Computed values

Q: What does PBEsol+DMFT give for GeCu2O4 (C2/c) (-1.5% biaxial strain in the (110) plane, other dimensions held)?
A: The maximum dynamically screened moment of a d shell in the paramagnetic state is 0.855 μB and the largest instantaneous d-shell moment m_inst is 0.939 μB.

Q: What does PBEsol+DMFT give for bcc vanadium metal (-2% biaxial strain in the (111) plane)?
A: The maximum dynamically screened moment of a d shell in the paramagnetic state is 0.313 μB, the largest instantaneous d-shell moment m_inst is 1.918 μB and the QP mass enhancement is 1.340.